Task: estimate the DFT (r2SCAN) result for a tantalum dopant on a niobium site in TiNbV4 (F-43m) (substituted fraction x = 1/4).
Answer: electronic DOS in a window of about ±0.4 eV centered on the Fermi energy 1.679 states/eV per atom

Task: estimate the HISS result for a neutral lanthanum vacancy (site 2 of 5) in La12AgAl3 (P4/mmm) (cell size N_atoms = 32).
Answer: electronic DOS in a window of about ±0.4 eV centered on the Fermi energy 1.022 states/eV per atom

Task: estimate the DFT (PBEsol) result for AuBi2As (R3m).
Answer: electronic DOS in a window of about ±0.4 eV centered on the Fermi energy 0.424 states/eV per atom, shear modulus (VRH average) 18.83 GPa, Hill Young's modulus EH 51.94 GPa, c11 82.29 GPa, c12 53.95 GPa and c13 70.67 GPa

Task: estimate the MS1 result for Y8SiBi3Te4 (R-3m).
Answer: electronic DOS in a window of about ±0.4 eV centered on the Fermi energy 0.345 states/eV per atom

Q: What does MS-B86bl give for Y substituting for Ca (next to 6 Ca and 8 Pd) in Ca3LaPd4 (P4/mmm) (1 in 12)?
A: The electronic DOS in a window of about ±0.4 eV centered on the Fermi energy is 0.390 states/eV per atom.

Q: What does HISS give for Ta3Fe (Pm-3n)?
A: The electronic DOS in a window of about ±0.4 eV centered on the Fermi energy is 0.457 states/eV per atom.

Q: What does DFT (r2SCAN) give for a neutral tantalum vacancy in Ta2Pd9Au (P4/mmm) (cell size N_atoms = 24)?
A: The electronic DOS in a window of about ±0.4 eV centered on the Fermi energy is 0.690 states/eV per atom.

Q: What does DFT (PBEsol) give for ZrAuGa (Pnma)?
A: The electronic DOS in a window of about ±0.4 eV centered on the Fermi energy is 0.391 states/eV per atom.

Q: What does DFT (PBEsol) give for a neutral tungsten-on-zinc antisite defect in W2Rh3Zn (P4/mmm) (cell size N_atoms = 24)?
A: The electronic DOS in a window of about ±0.4 eV centered on the Fermi energy is 0.504 states/eV per atom.

Q: What does hybrid DFT (HSE06) give for a nitrogen dopant on a germanium site (site 2 of 7) in SnGe11 (R3) (substituted fraction x = 1/44)?
A: The electronic DOS in a window of about ±0.4 eV centered on the Fermi energy is 0.068 states/eV per atom.

Q: What does DFT (PBEsol) give for PtBi2Se (R-3m)?
A: The electronic DOS in a window of about ±0.4 eV centered on the Fermi energy is 0.469 states/eV per atom.

Task: estimate the DFT (r2SCAN) result for a neutral silver vacancy (site 1 of 2) in PdAg3 (Pmmn) (cell size N_atoms = 32).
Answer: electronic DOS in a window of about ±0.4 eV centered on the Fermi energy 0.254 states/eV per atom

Task: estimate the hybrid DFT (HSE06) result for a niobium dopant on a tantalum site in ZrTaIr2Si2 (P2_1/m) (substituted fraction x = 1/4).
Answer: electronic DOS in a window of about ±0.4 eV centered on the Fermi energy 0.364 states/eV per atom

Q: What does DFT (PBEsol) give for a nickel dopant on a cobalt site (site 2 of 3) in Co5Al4Ge (P4/mmm) (substituted fraction x = 1/20)?
A: The electronic DOS in a window of about ±0.4 eV centered on the Fermi energy is 0.534 states/eV per atom, the degree of spin polarisation around EF is 12.63 %, the total magnetic moment per cell is 5.668 Bohr magnetons and the largest on-site spin moment is 0.589 Bohr magnetons.

Task: estimate the HISS result for SrRhGa3 (I4mm).
Answer: electronic DOS in a window of about ±0.4 eV centered on the Fermi energy 0.397 states/eV per atom

Task: estimate the AM05 result for an iodine dopant on a tellurium site in MgPtTe (F-43m) (substituted fraction x = 1/8).
Answer: electronic DOS in a window of about ±0.4 eV centered on the Fermi energy 0.233 states/eV per atom